DFT results

When Fe<sub>6</sub>BGe<sub>2</sub> (space group P-62m, No. 189) is calculated with MACE-MPA-0 (machine-learned potential), the bulk modulus is 157 GPa.